{"compound": "triclinic MoRe₂Te₄", "space_group": "No. 1", "method": "r2SCAN+rVV10", "number of electrons in occupied 5p states per Te atom": 4.2, "occupied Te 5p band center relative to the valence band maximum [eV]": -3.27}
{"compound": "BaZrP2", "space_group": "R-3m", "method": "r2SCAN+rVV10", "volume per atom [Å³/atom]": 24.7}
{"compound": "monoclinic La₂Ir₂Ge", "space_group": "No. 15", "method": "r2SCAN meta-GGA", "shear modulus [GPa]": 31.8, "modulus of elasticity in tension [GPa]": 86.8, "transverse contraction ratio": 0.37, "theoretical density [g/cm3]": 11.1, "bulk modulus under hydrostatic loading [GPa]": 109, "universal elastic anisotropy (A_U)": 0.39}
{"compound": "HfMn3Rh4", "space_group": "Im-3m", "method": "r2SCAN meta-GGA", "relative change in magnetic moment per unit volumetric strain, (dM/M)/(dV/V)": 0.36, "bulk modulus under hydrostatic loading [GPa]": 183}
{"compound": "trigonal VCrInC", "space_group": "No. 164", "method": "r2SCAN meta-GGA", "average net Bader charge per V atom [e]": 1.19, "average net Bader charge per Cr atom [e]": 1.03, "average net Bader charge per In atom [e]": -0.46, "average net Bader charge per C atom [e]": -1.76}
{"compound": "BaPdAuGa2", "space_group": "P4/nmm", "method": "r2SCAN meta-GGA", "Pd NQCC (absolute value) [MHz]": 53.0, "highest Pd NQR frequency [MHz]": 15.9}
{"compound": "AgCuZnSnTe4", "space_group": "I-4", "method": "GW (G0W0 from HSE06)", "spectral weight of the quasiparticle peak at the VBM": 0.73, "Z_CBM": 0.75}
{"compound": "orthorhombic Sr₆Ag₂Zn", "space_group": "No. 69", "method": "r2SCAN meta-GGA", "number of electrons in occupied 4d states per Ag atom": 9.9, "silver 4d band centre (filled states only, Fermi level at zero) [eV]": -4.81, "number of electrons in occupied 3d states per Zn atom": 10, "zinc 3d band centre (filled states only, Fermi level at zero) [eV]": -7.11}
{"compound": "tetragonal TiV₂Co₉", "space_group": "No. 123", "method": "r2SCAN meta-GGA", "Drude plasma frequency [eV]": 3.85, "root-mean-square Fermi velocity [×10⁵ m/s]": 2.85, "product of electrical resistivity ρ and carrier mean free path λ [×10⁻¹⁶ Ω m²]": 11.2, "ω_p,min [eV]": 3.33, "maximum plasma energy ħω_p [eV]": 4.09, "ρ_0λ along the best axis [×10⁻¹⁶ Ω m²]": 9.66}
{"compound": "orthorhombic sodium perchlorate", "space_group": "No. 63", "method": "r2SCAN meta-GGA", "E(VB) − E(VB−1) [eV]": 0.00}
{"compound": "SrCaSe2", "space_group": "P4/mmm", "method": "r2SCAN+rVV10 shifted to the HSE06 gap", "E_onset (direct absorption, α = 1/μm) [eV]": 3.64, "calculated onset energy in excess of the band gap E_g [eV]": 0.62, "E_onset (direct absorption, α = 10/μm) [eV]": 3.89, "absorption coefficient at 589 nm from direct transitions [per μm]": 0.00, "ideal solar cell efficiency for a 0.5 μm thick absorber with direct absorption only [%]": 0.8}
{"compound": "Cu4Au3Zn", "space_group": "Immm", "method": "r2SCAN meta-GGA", "resistivity–mean free path product along the worst axis [×10⁻¹⁶ Ω m²]": 9.95}
{"compound": "orthorhombic V₅Mo₆Mn", "space_group": "No. 71", "method": "r2SCAN meta-GGA", "resistivity–mean free path product along the worst axis [×10⁻¹⁶ Ω m²]": 9.67, "charge-current spin polarization P_j [%]": -20}
{"compound": "monoclinic CaEu(CN₂)Br₂", "space_group": "No. 8", "method": "HSE06 hybrid DFT", "calculated band-gap energy [eV]": 3.28}
{"compound": "tetragonal Y₅RhZn₄", "space_group": "No. 123", "method": "r2SCAN meta-GGA", "density of electronic states at ε_F [per eV per atom]": 0.76}
{"compound": "tetragonal Y₅PtS₄", "space_group": "No. 139", "method": "r2SCAN meta-GGA", "CIE L*": 70, "CIELAB a* (+ red, − green)": 9, "color parameter b*": 30, "CIELAB chroma": 31}
{"compound": "PaO2", "space_group": "Fm-3m", "method": "r2SCAN meta-GGA", "unscreened intraband plasma energy [eV]": 3.15, "energy of the lowest-lying plasmon [eV]": 2.02, "spectral width of the transmission window above the plasmon [eV]": 0.00, "quasi-static Q_LSPR (−ε_1/ε_2) at 633 nm": 0.46, "α_s (opaque sample) [%]": 54, "daylight transmittance of a 10 nm film [%]": 84}
{"compound": "monoclinic CaPdSn₄", "space_group": "No. 11", "method": "r2SCAN meta-GGA", "real part of the dielectric function at 633 nm": -16, "imaginary dielectric function ε_2(633 nm)": 23}
{"compound": "orthorhombic BaAg₃Al₂", "space_group": "No. 63", "method": "r2SCAN meta-GGA", "hyperbolic bandwidth [eV]": 0.00, "average interband ε₂ between 800 and 2500 nm": 34}
{"compound": "tetragonal Fe₂CoGe", "space_group": "No. 123", "method": "r2SCAN meta-GGA", "resistivity–mean free path product along the worst axis [×10⁻¹⁶ Ω m²]": 8.49, "charge-current spin polarization P_j [%]": 59}
{"compound": "SrScIn4O8", "space_group": "R3m", "method": "r2SCAN meta-GGA", "unscreened intraband plasma energy [eV]": 2.26, "energy of the lowest-lying plasmon [eV]": 0.94, "interband transition threshold [eV]": 1.16, "spectral width of the transmission window above the plasmon [eV]": 0.22, "α_s (opaque sample) [%]": 82, "daylight transmittance of a 10 nm film [%]": 94}
{"compound": "orthorhombic Sr₃In₄", "space_group": "No. 71", "method": "r2SCAN meta-GGA", "average QTAIM atomic volume of Sr [Å³]": 23.0, "average QTAIM atomic volume of In [Å³]": 41.4}
{"compound": "triclinic SrMo(PO₄)₂", "space_group": "No. 2", "method": "r2SCAN+U", "bulk elastic modulus [GPa]": 43}
{"compound": "monoclinic Ba₃La₂YTe₆", "space_group": "No. 12", "method": "r2SCAN+rVV10", "average net Bader charge per Ba atom [e]": 1.28, "average net Bader charge per La atom [e]": 1.58, "average net Bader charge per Y atom [e]": 1.77, "average net Bader charge per Te atom [e]": -1.46}
{"compound": "monoclinic CaIrInGa", "space_group": "No. 12", "system": "193Ir Mössbauer spectrum", "method": "r2SCAN meta-GGA", "chemical isomer shift of Ir relative to iridium metal [mm/s]": 0.61}
{"compound": "tetragonal ZrPd₉Al₂", "space_group": "No. 123", "method": "r2SCAN meta-GGA", "unscreened intraband plasma energy [eV]": 3.69, "minimum Drude plasma frequency over polarization directions [eV]": 3.05, "α_s (opaque sample) [%]": 41, "daylight transmittance of a 10 nm film [%]": 12, "hyperbolic bandwidth [eV]": 0.00, "average interband ε₂ between 800 and 2500 nm": 34}
{"compound": "orthorhombic Mg₂Pd₃Al₅", "space_group": "No. 36", "method": "r2SCAN meta-GGA", "reflectivity for light of wavelength 450 nm [%]": 60, "reflectivity for light of wavelength 550 nm [%]": 66, "reflectivity for light of wavelength 633 nm [%]": 67, "reflectivity for light of wavelength 650 nm [%]": 67}
{"compound": "tetragonal Ca₂Pt₄AgSb₃", "space_group": "No. 115", "method": "r2SCAN meta-GGA", "hyperbolic bandwidth [eV]": 0.00, "average interband ε₂ between 800 and 2500 nm": 22}
{"compound": "tetragonal Y₃Zn₂Al", "space_group": "No. 123", "method": "r2SCAN meta-GGA", "bulk elastic modulus [GPa]": 66}
{"compound": "Tl2BaNbBr8", "space_group": "P2/m", "method": "r2SCAN+rVV10", "calculated band-gap energy [eV]": 0.66}
{"compound": "tetragonal Sc₂PtAg", "space_group": "No. 123", "method": "r2SCAN meta-GGA", "N_3d(E_F) of Sc in states/(eV·Sc atom)": 0.75, "N_5d(E_F) of Pt in states/(eV·Pt atom)": 0.21, "N_4d(E_F) of Ag in states/(eV·Ag atom)": 0.084}
{"compound": "tetragonal BeZnSi₂As₄", "space_group": "No. 82", "method": "HSE06 hybrid DFT", "calculated band-gap energy [eV]": 1.76}